The (001) surface of NbRuP (Pnma) (3.6 Å film) was studied in BEEF-vdW, where its work function equals 4.3 eV.
A neutral Se vacancy (next to 1 Mo and 2 Nb) in a sheet of NbMo2Se6 (27-atom cell) was studied in r2SCAN (remark: doubtful), where its work function equals 5.5 eV.
The (110) surface of Pd4SiP (I41/amd) (6.0 Å film) was studied in MS-PBEl, where its work function equals 4.5 eV.
Within HISS+SOC, a (010)-oriented film of Sr2ScSbO6 (thickness: approx. 11 Å) is found to have a computed band gap of 4.4 eV.
Within sX-LDA, Rb substituting for K (site 2 of 2) in K2LaYO4 (P2/m) (1 in 8) is found to have a computed widest gap near the Fermi level of 4.705 eV and a computed gap between filled and empty levels of 4.705 eV.
Sn3Ge3Se2S2Te2 (Cm, monoclinic) was studied in SG4 (remark: doubtful: it includes the strain energy of another functional's geometry), where its energy of mixing from Sn3Ge3Se4Te2 and Sn3Ge3S4Te2 in the Cm structure equals -1.084 meV/atom.
Y2Pt4CuGe3 (yttrium platinum copper germanide) (P-4m2, tetragonal) was studied in r2SCAN, where its lattice constant a equals 4.218 Å and its lattice constant c equals 10.16 Å.
A neutral molybdenum vacancy in Ti6MoCu intermetallic (I4/mmm, tetragonal) (32 atoms/cell) was studied in r2SCAN, where its density of states within about 0.4 eV of the Fermi level equals 1.268 states/eV per atom.
The (0 1 0) face of InGeTe3 (P2_1/m, monoclinic) (thickness t = 10.6 Å) was studied in LDA, where its density of states within about 0.2 eV of the Fermi level equals 0.500 states/eV per atom.
Within HISS, the (100) surface of LaRuGe (P4/nmm) (8.6 Å film) is found to have a density of states within about 0.2 eV of the Fermi level of 0.271 states/eV per atom.
Within vdW-DF2, Cr2Ga2Se3S3 (Cm, monoclinic) is found to have an electron effective mass of 0.87 electron masses.
Within N12, Ag2Cu3In (Cm) is found to have a density of states within about 0.2 eV of the Fermi level of 0.298 states/eV per atom.
Within N12, the (0 1 0) face of SrZn2F6 (strontium zinc fluoride) (C2/m, monoclinic) (thickness t = 6.0 Å) (remark: doubtful: it includes the strain energy of another functional's geometry) is found to have a surface energy of 0.4 J/m².
Within r2SCAN, ruthenium at the iron position (site 3 of 3) in MnFe3B4 (manganese iron boride) (Pmm2, orthorhombic) (substituted fraction x = 1/12) is found to have a density of states within about 0.4 eV of the Fermi level of 0.426 states/eV per atom, a spin polarisation near the Fermi level of -31.26 %, a net spin moment of the cell of 32.18 μB and a largest spin moment on one atom of 2.586 μB.
The (1 1 0) face of IrPtSi (iridium platinum silicide) (F-43m, cubic) (thickness t = 6.0 Å) was studied in r²SCAN+D3(BJ)-ATM, where its work function equals 5.3 eV.
The (0 0 1) face of Ca2GeS4 (Fddd, orthorhombic) (thickness t = 11.3 Å) was studied in rMS-RPBEl, where its ionization energy equals 6.1 eV.